Calculated properties

A-type lanthanum(III) oxide, point defect Ni$_{\mathrm{La}}$, net spin moment: 2 μB for charge -1, 1 μB for charge -2, metastable defect configuration for charge -1 / r²SCAN (remark: it has rearranged away from the named sites; this method missed its lab check) / (-/2-) defect level above the top of the valence band 2.51 eV / (-/2-) defect level below the bottom of the conduction band 1.72 eV
BaF2 (Fm-3m), fluorite-type structure, in shear on (001) along [110], other stresses relaxed / r²SCAN / minimum eigenvalue of the acoustic tensor at 14% shear strain 18.3 GPa / minimum eigenvalue of the acoustic tensor at 21% shear strain 10.5 GPa
gaseous CF2Cl2, name: dichlorodifluoromethane / G0W0@ωB97X-D3(BJ)//ωB97X-D3(BJ) / vertical ionization energy from occupied level 7 (counted from the HOMO, degenerate levels as one) 16.4 eV / vertical ionization energy from occupied level 8 (counted from the HOMO, degenerate levels as one) 17.0 eV / vertical ionization energy from occupied level 9 (counted from the HOMO, degenerate levels as one) 19.4 eV
B1 lead sulphide, point defect Mo$_{\mathrm{Pb}}$ / DD-RSH-CAM (remark: a further charge may be stable; this method missed its lab check) / highest stable charge q 1 e / minimum stable charge q$_{min}$ 0.00 e
first intermediate in the aqueous cleavage of the B-O bond of BF2-OSi(OH)3 (a cluster model of borosilicate glass) by water (helped by NH3), 3 further explicit waters, etchant at 1 mol/L, associative path; at this point: adduct / ωB97M-V/SMD//B3LYP-D4 / B(central)–O(leaving) Wiberg index 0.80 / intrinsic atomic orbital (IAO) charge on the B center 1.00 e / q$_{IAO}$(leaving O) -0.92 e
gas-phase dissociative ionization e⁻ + NbF4(OtBu) → NbF4⁺ + OtBu + 2 e⁻ / B2GP-PLYP-D3(BJ)//ωB97X-D3(BJ) (remark: not checked against measurements) / thermochemical reaction threshold ΔE(0 K) 12.47 eV
substitutional Nb on one Si site 1.5 Å below the Si-terminated IrSi(011) surface, shortest axis b, longest axis c / r2SCAN+rVV10 on rescaled rev-vdW-DF2 geometries (remark: the same calculation in rev-vdW-DF2 missed its lab check on pure metals; a whole plane shifted sideways, so it may depend on the slab's size) / E$_{sub}$ (Nb replacing Si, solid Nb and Si as references) 1.26 eV
amorphous gallium-zinc oxide (1:2 Ga:Zn), O atom (neighbours Ga at 1.83 Å (which has 4 O), Zn at 1.94 Å (4 O), Zn at 2.01 Å (4 O)), undefected host, quenched structure no. 6, broadening width 1 eV, energies corrected to reproduce the experimental peak in ZnO / LAK with a full core hole on r2SCAN geometries (remark: not checked against measurements; a learned potential made the glass) / O K-edge absorption cross section at the 1st of 4 peaks 1.03 Mb / maximum cross-section σ$_{max}$ of O K-edge absorption peak 2 of 4 0.87 Mb / σ$_{peak}$ (O K-edge XAS, peak 3 of 4) 0.50 Mb / maximum cross-section of the 4th of 4 peaks in the O K-edge absorption spectrum 0.41 Mb
added fluorine atom in amorphous Ta$_{75}$Si$_{25}$, one structural model, bottleneck (highest saddle) of the easiest percolating pathway, distances to Ta: 2.10, 2.11, 2.47 Å, zero-point energy neglected / r²SCAN (remark: not checked against measurements; for H in metallic glasses such barriers are mostly above the measured ones; a learned potential made the glass) / per-atom permeation barrier relative to gaseous F$_2$ -0.85 eV / diffusion barrier 1.58 eV
reaction Rh(C2H4)2(acac)* → Rh(C2H4)2* + acac* on Rh(211) precovered with 1.7 acac per nm², 1.78 nm² cell, acac: acetylacetonate / optB88-vdW//rev-vdW-DF2 (remark: the same calculation in rev-vdW-DF2 missed its lab check on clean surfaces' barriers; a lower path may have been missed; DFT didn't follow the whole path) / activation energy (E$_a$) relative to the adsorbed reactant state 0.67 eV
interstitial O in amorphous In-Ga-Zn oxide (In:Ga:Zn = 1:4:1), at a site where it rests at charge 0 as a peroxide ion, with O bonded to Ga at 1.94 Å, In at 2.22 Å, and O bonded to Ga at 1.93 Å, Ga at 2.27 Å, Fermi level at the conduction band minimum, against ½O2 / HSE06 (remark: a learned potential made the glass; not checked against measurements, and a related check on crystals missed; one site in one model) / formation energy of the defect in the 0 charge state 1.27 eV / formation energy of the defect in the -2 charge state -2.10 eV
ordinary near-interface As–As bond in Al$_2$O$_3$/In$_{0.5}$Ga$_{0.5}$As(001) (As-terminated substrate), 1.2 Å into the In0.5Ga0.5As from interface 1, the upper As-terminated (001) face of In0.5Ga0.5As against Al2O3, at a site bonded to 1 As + 1 Ga + 1 In / HSE06 (remark: one site in one model) / shortest distance across the site, As-As (charge state 0) 2.52 Å